Simulation summary

Calculations on hydrogen substituting for oxygen (next to 1 Mo) in ordered W$_{0.5}$Mo$_{0.5}$O$_3$ in No. 85 (1 out of 24) with GGA-PBE (remark: doubtful: the cells may differ in a second way, such as a distortion that only some of them made, so their differences needn't come from the stated change) yield a lattice constant a of 5.342 Å, a lattice constant c of 8.019 Å and a change in volume per atom of 0.721 %.